| Compound | Symmetry | System | Functional | Remark | Isotropic ²⁷Al HFCC [MHz] | b(²⁷Al) = (A<sub>∥</sub> − A<sub>iso</sub>)/2 [MHz] |
|---|---|---|---|---|---|---|
| wurtzite aluminum nitride | P6<sub>3</sub>mc, No. 186 | zirconium substitutional on aluminum adjacent to a nitrogen vacancy, charge +1, spin 1/2, about Cs symmetry, nucleus: Al with 3 N at 1.86 to 1.90 Å, 2.91 Å from the atom with the most spin | HSE06 | the isotropic part lacks core polarization | 107 | 14.2 |
| theta-aluminum oxide | C2/m, No. 12 | gallium substitutional on aluminum adjacent to an aluminum vacancy, charge -2, spin 1/2, on the Al site with 4 O at a mean 1.77 Å and the Al site with 4 O at a mean 1.77 Å, about C1 symmetry, nucleus: Al with 6 O at 1.81 to 2.09 Å, part of the defect, 6.33 Å from the atom with the most spin | r2SCAN on HSE06 geometries | the isotropic part lacks core polarization | -0.17 | 0.07 |